Calculated properties

Calculations on an I atom (bonded to Ti, and to 3 Ir of the surface) of intact adsorbed TiI4 on Ir(111) (clean surface) (adsorbate coverage of 0.98 per nm²) with r2SCAN ΔSCF on r2SCAN+rVV10 geometries (remark: its lab check passed, but had no case like this; partly dissociated, with a bond stretched by over 18%; at best metastable, as a reacted form is lower) yield a BE(I 3d5/2) relative to the Fermi edge with single-line experimental calibration of 619.83 eV.
With r2SCAN ΔSCF on r2SCAN+rVV10 geometries, we obtain for an I atom (bonded to Hf) of intact adsorbed HfI4 on clean m-ZrO2(-111) (adsorbate coverage of 0.75 per nm²) (remark: its lab check passed, but had no case like this) an I 3d5/2 binding energy (referenced to the vacuum level of the adsorbate-free surface, calibrated to one measured line) of 623.88 eV.
Calculations on an I atom (in HIOSb; bonded to Sb; accepting an H bond from O) of the adsorbed product of the step O-SbI2* + H2O → O-SbI(OH)* + HI (earlier: SbI3 binds at O-H and loses I as HI) on α-cristobalite SiO2(101) with 4.9 single silanols per nm² (coverage 0.61 per nm²) with PBEsol ΔSCF on r2SCAN+rVV10 geometries (remark: its lab check passed, but had no case like this; the product may have lower forms; less sure, as electrons probably drifted into a level that the hole pulls down) yield an I 3d5/2 binding energy (referenced to the vacuum level of the adsorbate-free surface, calibrated to one measured line) of 626.13 eV.